First-principles data

| Crystal | System | Method | Quadrupole coupling eQVzz/h of ⁷⁵As [MHz] | Net spin on the atom (in its Voronoi cell) [electrons] |
|---|---|---|---|---|
| ZB gallium monoarsenide | Zr on the Ga site (Zr_Ga), charge 0, spin 1/2, about D2 symmetry, nucleus: As with 3 Ga at 2.44 to 2.45 Å and 1 Zr at 2.61 Å, 2.61 Å from the atom with the most spin, mean of 4 alike | DD-PBE0 on HSE06 geometries | -106 | 0.021 |